DFT results

The (100) surface of Fe2PtNi [I4/mmm] (3.6 Å film) was studied in HSE, where its density of states within about 0.2 eV of the Fermi level equals 0.352 states/eV per atom, its spin polarisation near the Fermi level equals -46.99 % and its largest spin moment on one atom equals 3.468 μB.

Within MS1, the (110) surface plane of intermetallic MgTaPt2 [P4/mmm] (thickness t = 12.1 Å) (remark: doubtful: it includes the strain energy of another functional's geometry) is found to have a surface energy of 2.14 J/m².

Within HSEsol, Co-site Ir in Co2AlSi2 (cobalt aluminum silicide) [P-3m1] (1/18 substitution) is found to have a density of states within about 0.4 eV of the Fermi level of 0.234 states/eV per atom.

Within GGA-PBEsol, the (11-20) surface plane of Pb4SnS4Te [R3m] (thickness t = 8.5 Å) (remark: doubtful: the cells may differ in a second way, such as a distortion that only some of them made, so their differences needn't come from the stated change) is found to have an electron affinity of 3.50 eV.

Ag4CdHgSn2S4Se4 [P1] was studied in HSE, where its volume equals 26.5 Å³ per atom.

Within HSE, a neutral Y-on-In antisite in YPd9In2 [P4/mmm] (24-atom cell) is found to have a density of states within about 0.4 eV of the Fermi level of 0.348 states/eV per atom.

Within r²SCAN+D3(BJ), the (10-10) surface plane of MgCdZnSe3 (magnesium cadmium zinc selenide) [P6_3mc] (thickness t = 3.6 Å) is found to have an electron affinity of 3.23 eV.

The (110) surface plane of intermetallic W4Pt5Cu [P4/mmm] (thickness t = 7.7 Å) was studied in r²SCAN+SOC (remark: doubtful: it includes the strain energy of another functional's geometry), where its surface energy equals 2.70 J/m².

Within SevenNet-0 (machine-learned potential), In5PAs4 [Imm2] is found to have an elastic Debye temperature of 203.2 K.

Within optB86b-vdW, a film with its surfaces parallel to the (10-10) planes of CdO (cadmium oxide) (approximately 13 Å thick) is found to have an electron affinity of 5.57 eV.

Ca-site In in CaB2C2 [I4/mcm] (1/8 substitution) was studied in r²SCAN, where its lattice constant a equals 5.343 Å, its lattice constant c equals 7.435 Å, its mean distance from the doped site to its 16 nearest neighbours equals 2.780 Å and its change in volume per atom equals 0.478 %.

A sheet of CuAlTe2 [Pm] (1 layer) was studied in r²SCAN+D3(BJ)+SOC, where its electron affinity equals 3.22 eV.

Within r²SCAN+D3(BJ)-ATM, neutral O in an interstitial position in La2YRh4Sb3 (lanthanum yttrium rhodium antimonide) [P-4m2] (30-atom cell, μi = μi(pure element)) is found to have a defect formation energy of -4.12 eV.

Within HISS, the (100) surface plane of In2Al3P2As3 [C2] (thickness t = 4.5 Å) is found to have an ionization potential of 5.22 eV.

Neutral O in an interstitial position in Ga4PAs2Sb [P-42m] (32-atom cell, μi = μi(pure element)) was studied in MACE-MPA-0 (machine-learned potential) (remark: doubtful), where its defect formation energy equals -1.74 eV.

ZrGeO4 [I4_1/a] was studied in RPA@r²SCAN, where its energy of formation equals -2.82 eV per atom.

A neutral S vacancy (site 2 of 2) in Y8C3NS4 [R-3m] (supercell of 32 atoms) was studied in AM05, where its density of states within about 0.4 eV of the Fermi level equals 0.244 states/eV per atom.

Within SOGGA, Y-site Ti in hexagonal delafossite YCuO2 (1/8 substitution) is found to have a net spin moment of the cell of 1.002 μB and a largest spin moment on one atom of 0.790 μB.

Within GGA-PBEsol, CsTlCu2Cl4 [I222] (remark: without LO-TO splitting) is found to have a top optical phonon of 394 cm⁻¹.

The (11-20) surface plane of Mg2Cd3S5 (magnesium cadmium sulfide) [R-3m] (thickness t = 5.6 Å) was studied in HSE, where its electron affinity equals 4.74 eV.

The (11-20) surface plane of CsCoF3 (cesium cobalt fluoride) [P6_3/mmc] (thickness t = 9.3 Å) was studied in HSE, where its computed band gap equals 3.99 eV.

Within revTPSS, L12 NbRh3 is found to have a density of states within about 0.4 eV of the Fermi level of 0.610 states/eV per atom.

CaMgAg5 [I-4m2] was studied in HSE, where its volume equals 20.4 Å³ per atom.

Within GGA-PBEsol, a neutral Fe self-interstitial in Sr2Fe2OSe2F2 [I4/mmm] (36-atom cell, μi = μi(pure element)) (remark: doubtful: the cell isn't fully relaxed) is found to have a defect formation energy of 2.17 eV.

The (110) surface of WMoPd4 [P4/mmm] (7.7 Å film) was studied in EAM (force field), where its surface energy equals 1.80 J/m².

A neutral Nb-on-Hf antisite (site 1 of 2) in Hf2NbCr2C5 (hafnium niobium chromium carbide) [R3m] (40-atom cell, μi = μi(pure element)) was studied in r²SCAN (remark: doubtful: it includes the strain energy of another functional's geometry), where its defect formation energy equals 1.25 eV.

The (001) surface plane of intermetallic V3CrMn [Cmcm] (thickness t = 8.1 Å) was studied in r²SCAN-L, where its density of states within about 0.2 eV of the Fermi level equals 0.912 states/eV per atom.

Within HSE, Sb-site Pb (next to 6 Te) in GeSb4STe6 [P-3m1] (1/12 substitution) (remark: doubtful: it includes the strain energy of another functional's geometry) is found to have a substitution energy of -0.31 eV.

Within r²SCAN, AgSO4 [P-1] is found to have a density of states within about 0.4 eV of the Fermi level of 0.316 states/eV per atom.

A neutral Sc vacancy (site 1 of 3) in Y2Sc3InN6 (yttrium scandium indium nitride) [Pm] (24-atom cell, μi = μi(pure element)) was studied in GGA-PBEsol (remark: doubtful), where its defect formation energy equals 9.04 eV.

Within GGA-PBEsol, Ga2Al2PSb3 [Cm] is found to have a bulk modulus of 59 GPa.

Within vdW-DF-cx, a neutral Sc-on-Hf antisite in intermetallic ScHfZr2 [P4/mmm] (32-atom cell, μi = μi(pure element)) (remark: doubtful: it includes the strain energy of another functional's geometry) is found to have a defect formation energy of -0.18 eV.